Calculated properties

r²SCAN shifted to the HSE06 gap predicts that SmF3 [Pnma] has a refractive index at long wavelengths of 1.58, an electronic permittivity of 2.51, a refractive index at 589 nm of 1.59, a birefringence at long wavelengths of 0.031, a birefringence at 589 nm of 0.032 and a Abbe number of 98. In experiments on SmF3 (phase not stated), the refractive index is 1.595 (at 589 nm).
r²SCAN+rVV10 shifted to the HSE06 gap predicts that LiMgPSe4 [I-4, No. 82] has a refractive index at long wavelengths of 2.24, an electronic permittivity of 5.00, a refractive index at 589 nm of 2.35, a birefringence at long wavelengths of 0.111, a birefringence at 589 nm of 0.122 and a Abbe number of 14.
r²SCAN shifted to the HSE06 gap predicts that RbLiOs2O8 [C2/m] has a refractive index at long wavelengths of 1.93, an electronic permittivity of 3.71, a refractive index at 589 nm of 2.00, a birefringence at long wavelengths of 0.138, a birefringence at 589 nm of 0.169 and an onset of direct absorption at 1 per μm of 1.89 eV.
r²SCAN shifted to the HSE06 gap gives Na2ZnB6O11 [C2/c, No. 15] a refractive index at long wavelengths of 1.57, an electronic permittivity of 2.45, a refractive index at 589 nm of 1.58, a birefringence at long wavelengths of 0.066, a birefringence at 589 nm of 0.068 and a Abbe number of 77.